tetragonal Sc2Mn2Ge2C (I4/mmm) was studied in DFT (r2SCAN), where its electron occupation of the 4p subshell per germanium atom equals 3.3, its occupied Ge 4p band centre relative to EF equals -2.82 eV, its electron occupation of the 2p subshell per carbon atom equals 3.5 and its occupied C 2p band centre relative to EF equals -4.18 eV.